DFT results

orthorhombic H$_5$BNCl in Cmc2$_1$, no. 36
functional: r²SCAN+rVV10
m*$_h$,∥c: 1.4 m_0
hole effective mass along [100]: 1.4 m_0
m$_h$* along b: 16 m_0

LaNpO4(OH)2 in P-1
functional: DFT (r2SCAN)
hole eff. mass (10° from [01−1]): 1.6 m_0
hole eff. mass (15° from [1−10]): 3.2 m_0
hole eff. mass (5° from [111]): 16 m_0

Cs4TlBr5 in I4
functional: r²SCAN+rVV10
m*$_h$,∥c: 0.80 m_0

monoclinic Rb$_2$HgAuI$_6$ in C2/m, no. 12
functional: r²SCAN+rVV10
hole effective mass m$_h$* at 3° from [001]: 1.2 m_0
m$_h$* along b: 5.5 m_0
hole mass 3° off the bc-plane normal: 8.5 m_0

CsKCaF4 in I4mm
functional: DFT (r2SCAN)
effective mass of holes in the a–b plane: 16 m_0
m*$_h$,∥c: 8.6 m_0

monoclinic LaPmBr$_5$ in P2$_1$/m, no. 11
functional: r²SCAN+rVV10
m$_h$* along b: 5.5 m_0
m*$_h$ (∥ [101]): 11 m_0

Sr2Bi3V3O14 in P-1
functional: DFT (r2SCAN)
m$_h$* along b: 2.0 m_0
hole eff. mass (18° from [111]): 25 m_0
hole eff. mass (24° from [10−1]): 48 m_0

CsPuO4 in P21/c
functional: DFT (r2SCAN)
hole effective mass m$_h$* at 5° from [100]: 4.4 m_0
m$_h$* along b: 9.6 m_0
hole effective mass at 5° from the normal to the ab plane: 10 m_0

tetragonal La$_2$AgCuO$_2$Te$_2$ in P-4m2, no. 115
functional: DFT (r2SCAN)
effective mass of holes in the a–b plane: 0.41 m_0
m*$_h$,∥c: 1.8 m_0

trigonal CaMg$_2$As$_2$ in P-3m1, no. 164
functional: DFT (r2SCAN)
effective mass of holes in the a–b plane: 1.0 m_0
m*$_h$,∥c: 0.20 m_0

SrCaY4S8 in R3m
functional: r²SCAN+rVV10
effective mass of holes in the a–b plane: 2.9 m_0
m*$_h$,∥c: 0.96 m_0

Ta3I7 in Cmce
functional: r²SCAN+rVV10
hole effective mass along [100]: 2.4 m_0
m$_h$* along b: 3.4 m_0
m*$_h$,∥c: 8.8 m_0